Computed values

[r2SCAN+rVV10] freestanding (101)-oriented tetragonal Hf0.5Zr0.5O2 (P42/nmc) thin film with a thickness of 6 cation layers, indexed on a 3.6 × 3.6 × 5.2 Å cell, Hf and Zr in alternate planes, with 2 H2O taken up on each face, doped with 2 La for Hf and 1 O vacancy per 45 Å² cell, dopants in the outermost cation layer at the face with the higher vacuum level before doping (remark: not checked against measurements; includes a lasting rearrangement of the host): mean effective coordination number of La = 6.85, mean bond length of La = 2.444 Å, mean Bader charge of La = 2.17 e, shortest distance from La to La = 3.63 Å, shortest distance from La to O vacancy = 2.51 Å, mean change in the bond vectors far from the dopants = 0.02 Å
[r2SCAN+rVV10] freestanding anatase (I41/amd) TiO2 (101) slab with 6 cation layers, p(2×1), clean surfaces, 1 substitutional La at Ti sites with 1 F at O sites per 39 Å² cell, dopants in the middle of the film (remark: not checked against measurements): mean effective coordination number of La = 5.7, mean bond length of La = 2.289 Å, mean Bader charge of La = 2.21 e, mean number of cations bound to F = 2, mean bond length of F = 2.210 Å, mean Bader charge of F = -0.79 e
[r2SCAN+rVV10] slab model of the orthorhombic Pca21 ZrO2 (111) surface (free-standing, 6 cation layers), polarization ∥ c, OH⁻ on +P and H⁺ on −P, 1 of each per 46 Å² cell, with 2 La_Zr and 1 O vacancy, dopants placed mid-slab (remark: not checked against measurements; the doped film is only metastable): mean effective coordination number of La = 7.8, mean bond length of La = 2.447 Å, mean Bader charge of La = 2.16 e, shortest distance from La to La = 3.72 Å, shortest distance from La to O vacancy = 3.58 Å, mean change in the bond vectors far from the dopants = 0.08 Å